Calculated properties

The Sc_Zr-H_i associate in baddeleyite (zirconium oxide) (charge +1, spin 1/2, about C1 symmetry, nucleus: Sc with 7 O at 2.11 to 2.27 Å and 1 H at 2.28 Å, part of the defect, 2.27 Å from the atom with the most spin) was studied in DD-PBE0 on HSE06 geometries (remark: not checked against measurements; a lower, rearranged state exists), where its quadrupole coupling eQVzz/h of ⁴⁵Sc equals 9.70 MHz. Sc on Hf's site next to interstitial H in monoclinic HfO2 in P21/c (charge +1, spin 1/2, about C1 symmetry, nucleus: Sc with 7 O at 2.10 to 2.27 Å and 1 H at 2.27 Å, part of the defect, 2.27 Å from the atom with the most spin) was studied in r²SCAN on HSE06 geometries (remark: not checked against measurements), where its quadrupole coupling eQVzz/h of ⁴⁵Sc equals 10.2 MHz.